Compound, Case, Functional, "½ΔP on switching, c-axis component [μC cm⁻²]"
wurtzite-structure GaN with 41.7% of its cation sites occupied by Sc, "film orientation (0001), biaxial strain +2%, one Ga28Sc20N48 SQS, switching path: uniform, via layered hexagonal", r2SCAN, 99.5
wurtzite-structure AlN with 16.7% of its cation sites occupied by Sc, "stress-free, one Al40Sc8N48 SQS, homogeneous ferroelectric reversal along the path through the layered-hexagonal nonpolar reference", PBEsol, 122.3